According to vdW-DF-cx, Ba$_2$CdTeS$_6$ [I4/m] (at 1.5 GPa) has a mean density of states in a window of roughly ±0.2 eV centred on E$_F$ of 0.195 states/eV per atom. According to RPBE, fluorite-type NiSi$_2$ (+2.4% uniaxial strain along [001]) has a mean density of states in a window of roughly ±0.2 eV centred on E$_F$ of 0.307 states/eV per atom, an average band velocity magnitude at E$_F$ of 6.832 10⁵ m/s, a strain-induced change in total energy of 1.669 meV/atom and a uniaxial tensile stress (negative in compression) of 1.643 GPa. At the DFT-PBEsol level, tetragonal BaFe$_2$As$_2$ [I4/mmm] (-1.2% biaxial strain in the (001) plane) shows a mean density of states in a window of roughly ±0.2 eV centred on E$_F$ of 0.751 states/eV per atom, a strain-induced change in total energy of 2.307 meV/atom and an average of the two in-plane principal stresses (tension taken as positive) of -1.441 GPa. According to DFT-PBEsol, Cd$_3$SeTe$_2$ [Immm] has a mean density of states in a window of roughly ±0.2 eV centred on E$_F$ of 0.319 states/eV per atom. According to DFT-PBEsol, Co$_6$ZnGeC$_2$ [P4/mmm] (-0.8% biaxial strain in the (001) plane) has a mean density of states in a window of roughly ±0.2 eV centred on E$_F$ of 0.585 states/eV per atom. According to DFT-PBE, Hf$_3$NiSi$_4$ [Pm] has a mean density of states in a window of roughly ±0.2 eV centred on E$_F$ of 0.491 states/eV per atom. At the DFT-PBE level, Nb$_4$P$_2$O [P$\bar{6}$m2] shows a mean density of states in a window of roughly ±0.2 eV centred on E$_F$ of 0.456 states/eV per atom. According to DFT-PBE, PtV2P2Br2 [C2/m] (-2% uniaxial strain along [100]) has a mean density of states in a window of roughly ±0.2 eV centred on E$_F$ of 0.549 states/eV per atom, a strain-induced change in total energy of 3.214 meV/atom and a uniaxial tensile stress (negative in compression) of -2.589 GPa. According to rev-vdW-DF2, ZrVW [Imma] (-1.5% biaxial strain in the (001) plane) has a mean density of states in a window of roughly ±0.2 eV centred on E$_F$ of 1.100 states/eV per atom, a strain-induced change in total energy of 5.146 meV/atom and an average of the two in-plane principal stresses (tension taken as positive) of -3.412 GPa. At the GFN1-xTB (tight binding) level, a two-dimensional crystal of Mo$_3$Nb$_2$VS$_{12}$ shows a mean density of states in a window of roughly ±0.2 eV centred on E$_F$ of 0.819 states/eV per atom. According to DFT-r2SCAN, Sc3LaB [Pm-3m] has a mean density of states in a window of roughly ±0.2 eV centred on E$_F$ of 1.317 states/eV per atom. According to DFT (LDA), PbSi$_3$ [R3m] has a mean density of states in a window of roughly ±0.2 eV centred on E$_F$ of 0.064 states/eV per atom. According to DFT (LDA), RuIr [Pm$\bar{3}$m] has a mean density of states in a window of roughly ±0.2 eV centred on E$_F$ of 2.171 states/eV per atom, an average band velocity magnitude at E$_F$ of 2.938 10⁵ m/s and a maximum local spin moment of 0.000 μ_B. According to LAK, NiSi [F$\bar{4}$3m] has a mean density of states in a window of roughly ±0.2 eV centred on E$_F$ of 0.478 states/eV per atom and an average band velocity magnitude at E$_F$ of 8.589 10⁵ m/s. According to SCAN, ScMoGa$_2$ [Pmm2] (+1% biaxial strain in the (001) plane) has a mean density of states in a window of roughly ±0.2 eV centred on E$_F$ of 0.595 states/eV per atom, an average band velocity magnitude at E$_F$ of 3.396 10⁵ m/s, a strain-induced change in total energy of 2.141 meV/atom and an average of the two in-plane principal stresses (tension taken as positive) of 2.030 GPa. According to DFT-PBEsol, alpha-WP$_2$ (+3% uniaxial strain along [010]) has a mean density of states in a window of roughly ±0.2 eV centred on E$_F$ of 0.316 states/eV per atom, a strain-induced change in total energy of 11.03 meV/atom and a uniaxial tensile stress (negative in compression) of 7.875 GPa.